Simulation summary

Sr2PaP3 in C2/c by r²SCAN => optical permittivity ε_opt 10.50